Calculated properties

When an O atom (neighbours Ga at 1.84 Å (which has 4 O), Ga at 1.85 Å (4 O), Ga at 2.15 Å (5 O)) in amorphous Ga-Zn-O with Ga:Zn = 5:1 (quenched sample no. 1, free of defects, convolved with a 1 eV broadening function, energies calibrated on the observed peak of ZnO) is calculated with LAK with a full core hole on r2SCAN geometries (remark: such values missed their lab check; a learned potential made the glass), the O K-edge absorption onset at a cross section of 0.25 Mb is 532.35 eV, the E$_{centroid}$ (O K-edge XAS, 528–548 eV) is 538.65 eV, the energy position of peak 1 of 3 in the O K-edge X-ray absorption near-edge structure is 534.3 eV, the O K-edge photoabsorption peak location (no. 2 of 3) is 536.6 eV and the O K-edge absorption peak energy (3rd of 3 peaks) is 539.3 eV.
When Al at the La position complexed with Al at the La position (Al$_\text{La}$–Al$_\text{La}$) in hexagonal lanthanum sesquioxide (charge +1, spin 1/2, about C1 symmetry, nucleus: O with 1 Al at 1.77 Å and 3 La at 2.53 to 2.66 Å, 3.04 Å from the atom with the most spin, mean of 2 alike) is calculated with r2SCAN on HSE06 geometries, the oxygen-17 quadrupole coupling constant (QCC) is -1.13 MHz and the Voronoi atomic spin population ρ is 0.040 electrons.
When the O atom (of those within 4 Å) whose 1s level changes most at interstitial H (charge -1) in amorphous 10:1:1 indium-gallium-zinc oxide is calculated with r²SCAN (remark: such values missed their lab check; a learned potential made the glass; some sites aren't minima in HSE06; some sites include a lasting rearrangement of the glass; most sites probably have a lower form), the site-averaged ¹⁷O quadrupolar coupling magnitude abs(C_Q) over 4 sites bonded to 4 In is 1.90 MHz.
When the aqueous cleavage of the Sn-O bond of SnF3-OSn(OH)3 (a cluster model of SnO2) by HF with H3O⁺ (3 further explicit waters, etchant at 1 mol/L, its parts already together, a path on which the metal first binds the new group) is calculated with PBE0-D3(BJ)/SMD//B3LYP-D4 (remark: this method missed its lab check; the change with temperature is unreliable; the metal has fewer neighbors than in many solids, so may react far more easily than its film; the metal may hold too few waters; ωB97M-V's barriers on metals are below measured ones; forms with a further bridge, which can be much lower, were left out), the log10 of the Eyring rate constant per bond (s⁻¹) at 80 °C and 1 M preassociated etchant is 2.8.
We ran r2SCAN ΔSCF on B on Al's site next to S on N's site in wurtzite AlN (P63mc) (charge -1, atom: S with 3 Al at 2.17 to 2.20 Å and 1 B at 2.72 Å, part of the defect) (remark: such values missed their lab check, which had only other elements) and found that its S 2p binding energy minus that of sulfur substituting for nitrogen in charge state +1 is -1.94 eV, its initial-state contribution to the S 2p core-level shift relative to substitutional S on the N site in charge state +1 is -1.89 eV and its final-state contribution to the S 2p core-level shift relative to S on the N site in charge state +1 is -0.05 eV.
We ran r2SCAN-D4 on a saddle from the learned potential OrbMol-v2 on the gas-phase silylation HfF4 + Si2Cl6 → Hf(SiCl3)F3 + SiCl3F (remark: not checked against measurements; DFT didn't confirm this saddle) and found that its relative electronic energy ΔE of the singlet TS (separated reactants as zero) is 125.0 kJ/mol.
When HfS$_2$ (P-3m1) with N replacing 2.08% of the S atoms, i.e. 6.2×10²⁰ N atoms per cm³ (bulk layered host at its undoped r2SCAN+rVV10 lattice constants, regularly spaced neutral dopants, without spin-orbit effects) is calculated with LAK on r2SCAN+rVV10 geometries (remark: the same calculation in HSE06 missed its lab check), the optical hole mass with E$_F$ shifted rigidly in the undoped host bands to give the same hole count is 0.850 m_0 and the rigid-band unscreened plasma energy of the pristine host at equal hole density is 1.00 eV.
When F in an interstitial position (F$_\text{i}$) in cubic hafnium(IV) carbide (Fm$\bar{3}$m) (F_C plus the kicked-out C atom, p_HF = p_H$_2$ = 1 bar, competing compounds not considered) is calculated with r²SCAN (remark: not checked against measurements), the log₁₀ solubility of F (F/host atomic ratio) at 100 °C is -42.7, the log₁₀ solubility of F (F/host atomic ratio) at 400 °C is -25.2 and the log₁₀ solubility of F (F/host atomic ratio) at 800 °C is -17.0.